DFT results

| Crystal | System | Method | Remark | Result |
|---|---|---|---|---|
| CH₂C(CH₂)CH₂O_ads → TMM_ads + O_ads on the (10-15) face of Ru | tmm: trimethylenemethane | optB88-vdW//rev-vdW-DF2 | the same calculation in rev-vdW-DF2 missed its lab check | activation barrier from the adsorbed reactant 0.75 eV |
| reaction Mo((CH3)3CN)2(N(CH3)2)2* → Mo((CH3)3CN)(N(CH3)2)2* + (CH3)3CN* on Mo(111) | - | RPBE//rev-vdW-DF2 | - | activation barrier from the adsorbed reactant 0.02 eV; energy of the transition state relative to the gas-phase reactant -0.33 eV |